Simulation summary

According to r2SCAN, wolframite-type GaTaO4 (P2/c) has an rms vibrational amplitude of Ga in the a direction at 298 K of 0.062 Å, an rms displacement of Ga along the b axis at 298 K of 0.065 Å, a Ga c-axis RMS displacement at 298 K of 0.059 Å, an rms vibrational amplitude of Ta in the a direction at 298 K of 0.056 Å, an rms displacement of Ta along the b axis at 298 K of 0.055 Å and a Ta c-axis RMS displacement at 298 K of 0.052 Å. According to r2SCAN, V4Fe2Si5 (Ibam) has an rms vibrational amplitude of Si in the a direction at 298 K of 0.063 Å, an rms displacement of Si along the b axis at 298 K of 0.061 Å and a Si c-axis RMS displacement at 298 K of 0.069 Å. At the r2SCAN+U level, FeSnSbO6 (P4_2nm) shows a Fe c-axis RMS displacement at 298 K of 0.054 Å, a root mean square atomic displacement (Fe, ⊥ c, 298 K) of 0.066 Å, a Sn c-axis RMS displacement at 298 K of 0.048 Å, a root mean square atomic displacement (Sn, ⊥ c, 298 K) of 0.057 Å, a Sb c-axis RMS displacement at 298 K of 0.046 Å and a root mean square atomic displacement (Sb, ⊥ c, 298 K) of 0.053 Å. At the r2SCAN level, BaCdO2 (Pnma) shows an rms vibrational amplitude of O in the a direction at 298 K of 0.096 Å, an rms displacement of O along the b axis at 298 K of 0.098 Å and an O c-axis RMS displacement at 298 K of 0.095 Å. At the r2SCAN level, Ti2Pd2GaBi (I-42d) shows a Bi c-axis RMS displacement at 298 K of 0.078 Å and a root mean square atomic displacement (Bi, ⊥ c, 298 K) of 0.075 Å. According to r2SCAN, Ba2SnO2Se2 (I4/mmm) has a Se c-axis RMS displacement at 298 K of 0.084 Å and a root mean square atomic displacement (Se, ⊥ c, 298 K) of 0.096 Å. According to r2SCAN, Al(TeO3)F (P2_1/c) has an rms vibrational amplitude of Al in the a direction at 298 K of 0.075 Å, an rms displacement of Al along the b axis at 298 K of 0.066 Å, an Al c-axis RMS displacement at 298 K of 0.065 Å, an rms vibrational amplitude of Te in the a direction at 298 K of 0.066 Å, an rms displacement of Te along the b axis at 298 K of 0.071 Å and a Te c-axis RMS displacement at 298 K of 0.061 Å. According to r2SCAN+U, BaFeF4 (Cmc2_1) has an rms vibrational amplitude of F in the a direction at 298 K of 0.122 Å, an rms displacement of F along the b axis at 298 K of 0.146 Å and a F c-axis RMS displacement at 298 K of 0.139 Å. According to r2SCAN, BaHo2CuO5 (Pnma) has an rms vibrational amplitude of Ba in the a direction at 298 K of 0.078 Å, an rms displacement of Ba along the b axis at 298 K of 0.079 Å, a Ba c-axis RMS displacement at 298 K of 0.091 Å, an rms vibrational amplitude of Ho in the a direction at 298 K of 0.059 Å, an rms displacement of Ho along the b axis at 298 K of 0.061 Å and a Ho c-axis RMS displacement at 298 K of 0.061 Å. According to r2SCAN, RbBe2(BO3)F2 (R32) has an O c-axis RMS displacement at 298 K of 0.159 Å, a root mean square atomic displacement (O, ⊥ c, 298 K) of 0.064 Å, a F c-axis RMS displacement at 298 K of 0.121 Å and a root mean square atomic displacement (F, ⊥ c, 298 K) of 0.148 Å. According to r2SCAN, Ba6Mg7H26 (Immm) has an rms vibrational amplitude of H in the a direction at 298 K of 0.163 Å, an rms displacement of H along the b axis at 298 K of 0.168 Å and a H c-axis RMS displacement at 298 K of 0.168 Å. According to r2SCAN, Al2SiO5 (Pnnm) has an rms vibrational amplitude of Al in the a direction at 298 K of 0.070 Å, an rms displacement of Al along the b axis at 298 K of 0.061 Å, an Al c-axis RMS displacement at 298 K of 0.055 Å, an rms vibrational amplitude of Si in the a direction at 298 K of 0.056 Å, an rms displacement of Si along the b axis at 298 K of 0.051 Å and a Si c-axis RMS displacement at 298 K of 0.056 Å. At the r2SCAN level, Ti2Pt2InBi (I-42d) shows a Ti c-axis RMS displacement at 298 K of 0.073 Å, a root mean square atomic displacement (Ti, ⊥ c, 298 K) of 0.074 Å, a Pt c-axis RMS displacement at 298 K of 0.073 Å, a root mean square atomic displacement (Pt, ⊥ c, 298 K) of 0.073 Å, an In c-axis RMS displacement at 298 K of 0.075 Å and a root mean square atomic displacement (In, ⊥ c, 298 K) of 0.078 Å. At the r2SCAN level, TbCu(SO4)(OH)3 (Pnma) shows an rms vibrational amplitude of Tb in the a direction at 298 K of 0.080 Å, an rms displacement of Tb along the b axis at 298 K of 0.070 Å, a Tb c-axis RMS displacement at 298 K of 0.071 Å, an rms vibrational amplitude of Cu in the a direction at 298 K of 0.118 Å, an rms displacement of Cu along the b axis at 298 K of 0.094 Å and a Cu c-axis RMS displacement at 298 K of 0.074 Å. At the r2SCAN+U level, CoSi(BO3)2 (R-3) shows an O c-axis RMS displacement at 298 K of 0.071 Å and a root mean square atomic displacement (O, ⊥ c, 298 K) of 0.058 Å. According to r2SCAN+U, Rb2CoO3 (Cmce) has an rms vibrational amplitude of O in the a direction at 298 K of 0.124 Å, an rms displacement of O along the b axis at 298 K of 0.135 Å and an O c-axis RMS displacement at 298 K of 0.120 Å.